First-principles data

| formula | symmetry | system | method | computed band gap [eV] |
|---|---|---|---|---|
| ordered Hf0.25Zr0.25Ti0.5O2 | Pmm2 | +4.5% shear, axes [001] and [010] | HSE06 | 3.60 |
| BiGaO2Te | I4mm | - | PBE | 0.00 |